DFT results

Q: What does r²SCAN+D4 give for B2SeS (space group P-3m1, trigonal)?
A: The ρ_calc is 3.66 g/cc and the formation energy ΔEcp relative to the most competing phases is 46 meV per atom.